formula & space group & system & theory & result \\
\hline
zinc oxide (ZnO) & - & F_i center & HSE06 & nearest-neighbor F-Zn distance (charge state 0) 1.95 angstrom; nearest-neighbor F-Zn distance (charge state -1) 2.01 angstrom \\
zinc-blende ZnSe & F-43m & F on Se's site & HSE06 & nearest-neighbor F-Zn distance (charge state +1) 2.02 angstrom; fluorine displacement from the lattice site in the +1 charge state 0.63 angstrom; nearest-neighbor F-Zn distance (charge state -1) 1.99 angstrom; fluorine displacement from the lattice site in the -1 charge state 1.09 angstrom \\